Calculated properties

B2 MnNi (Pm-3m); r²SCAN; largest atomic magnetic moment: 3.78 μB; net magnetization: 2.25 T; absolute value of the spin polarization at E_F: 39 %; lowest energy among non-FM spin configurations, referenced to FM: 139 meV per magnetic atom
YFeH3 (Cmcm); PBEsol (remark: the magnetic order is undecided); largest atomic magnetic moment: 0.68 μB; net magnetization: 0.00 T; absolute value of the spin polarization at E_F: 0.0 %; lowest energy among non-FM spin configurations, referenced to FM: -1 meV per magnetic atom
monoclinic Cu2 Li5 O8 (Pm, no. 6); PBE; largest atomic magnetic moment: 0.29 μB; net magnetization: 0.07 T; absolute value of the spin polarization at E_F: 88 %; lowest energy among non-FM spin configurations, referenced to FM: 19 meV per magnetic atom
tetragonal Cl1 Eu2 O3 Sc1 (P4/nmm, no. 129); PBE; largest atomic magnetic moment: 6.71 μB; net magnetization: 1.39 T; lowest energy among non-FM spin configurations, referenced to FM: 0.3 meV per magnetic atom